a (100)-oriented Ga<sub>3</sub>Pd surface [Cmcm] (6.8 Å thick film) was studied in r²SCAN+SOC (remark: doubtful), where its DOS near E<sub>F</sub> (about ±0.2 eV) equals 0.284 states/eV per atom.